PBEsol0 gives Pb₄Sn₃S₇ in No. 44 a computed widest band gap in the vicinity of the Fermi level of 0.740 eV and a computed gap between the highest occupied and lowest unoccupied levels of 0.740 eV.
CAM-B3LYP gives a neutral O interstitial in Hf3GeO8 in P2/m (24-atom cell) a computed widest band gap in the vicinity of the Fermi level of 8.161 eV and a computed gap between the highest occupied and lowest unoccupied levels of 8.161 eV.